Calculated properties

Crystal, Case, Method, Remark, "Ar vibrational frequency (frozen host, lowest of three modes) [cm⁻¹]", "ν2 of Ar (fixed host, ν1 ≤ ν2 ≤ ν3) [cm⁻¹]", Vibration frequency of the stiffest of the three argon modes in a static host [cm⁻¹]
added argon atom in amorphous TiN, "in one cell, at the most stable site, with nearby atoms Ti 2.68, Ti 2.71, N 2.76, N 2.77, Ti 2.82, Ti 2.89, N 2.93, N 2.94, N 3.06, N 3.07, Ti 3.23, Ti 3.36, Ti 3.37 Å away", r2SCAN meta-GGA, "a most stable site has a host atom moved to another place, and a lower one may have been missed; a learned potential made the glass", 152, 193, 222
added argon atom in amorphous W2N, "in one cell, at the most stable site, with nearby atoms N 2.49, W 2.51, N 2.59, N 2.75, N 2.85, N 2.87, W 2.94, W 3.10, W 3.12, W 3.14 Å away", r2SCAN meta-GGA, "a most stable site has a host atom moved to another place, and a lower one may have been missed; a learned potential made the glass", 197, 203, 319